Simulation summary

Crystal	Symmetry	Case	Method	Remark	Result	experiment
rhombohedral SrLi4P2	#166	-	r²SCAN with spin–orbit coupling	-	intrinsic carrier concentration n_i at T = 900 K 2.9e+16 cm^-3	-
orthorhombic AISe (AgInSe2)	#33	-	r²SCAN with spin–orbit coupling	The undoped crystal's own electrons and holes change the coefficient by 10 μV/K or more up to 10¹⁸ per cm³ at 600 K and up to 10¹⁹ at 900 K, and the second set's often at heavier doping and lower temperature too. Those values, of which some even have their sign reversed, hang on the gap, and on giving electrons and holes the same relaxation time. r2SCAN usually makes a gap too narrow. HSE06 gives these bands a gap of 0.99 eV	intrinsic carrier concentration n_i at T = 300 K 2.9e+14 cm^-3; intrinsic carrier concentration n_i at T = 600 K 1.1e+17 cm^-3; intrinsic carrier concentration n_i at T = 900 K 1.1e+18 cm^-3	-
tetragonal Cd4MgO5	#82	electrons	r²SCAN with spin–orbit coupling	The undoped crystal's own electrons and holes change the coefficient by 10 μV/K or more up to 10¹⁸ per cm³ at 900 K, and the second set's often at heavier doping and lower temperature too. Those values hang on the gap, and on giving electrons and holes the same relaxation time. r2SCAN usually makes a gap too narrow. HSE06 gives these bands a gap of 1.62 eV	S at carrier concentration 1e+18 cm⁻³ and T = 300 K -259 μV/K; S at carrier concentration 1e+19 cm⁻³ and T = 300 K -100 μV/K; S at carrier concentration 1e+20 cm⁻³ and T = 300 K -30 μV/K	-
trigonal calcium carbonate (CaCO3)	#150	-	r2SCAN	-	static dielectric constant 8	CaCO3 (calcite, R-3c): static permittivity 8.67
tetragonal BiAlNi2Zr2	#122	electrons	r²SCAN with spin–orbit coupling	The undoped crystal's own electrons and holes change the coefficient by 10 μV/K or more up to 10¹⁸ per cm³ at 600 K and up to 10¹⁹ at 900 K, and the second set's often at heavier doping and lower temperature too. Those values hang on the gap, and on giving electrons and holes the same relaxation time. HSE06 gives these bands a gap of 0.68 eV	S at carrier concentration 1e+18 cm⁻³ and T = 600 K -558 μV/K; S at carrier concentration 1e+19 cm⁻³ and T = 600 K -454 μV/K; S at carrier concentration 1e+20 cm⁻³ and T = 600 K -263 μV/K; S at carrier concentration 1e+21 cm⁻³ and T = 600 K -99 μV/K	-
tetragonal CaRbAs	#129	electrons	r²SCAN with spin–orbit coupling	-	largest ratio of power factor to scattering time at 300 K with a thermopower of at least 100 μV/K in magnitude 2.1 ×10¹⁰ W/(m K² s); largest ratio of power factor to scattering time at 600 K with a thermopower of at least 100 μV/K in magnitude 5.9 ×10¹⁰ W/(m K² s); largest ratio of power factor to scattering time at 900 K with a thermopower of at least 100 μV/K in magnitude 26 ×10¹⁰ W/(m K² s)	-
orthorhombic MnYGe	#62	-	r2SCAN	-	root-mean-square displacement of germanium atoms along a at 298 K 0.077 Å; rms vibrational amplitude of Ge in the b direction at 298 K 0.072 Å; rms vibrational amplitude of germanium in the c direction at 298 K 0.092 Å	-
orthorhombic ZnCa2Sb2	#72	absolute temperature 300 K	r²SCAN+rVV10	-	frequency ω at which the normalized cumulative κ_L reaches 50% 30 cm⁻¹; frequency ω at which the normalized cumulative κ_L reaches 90% 89 cm⁻¹	-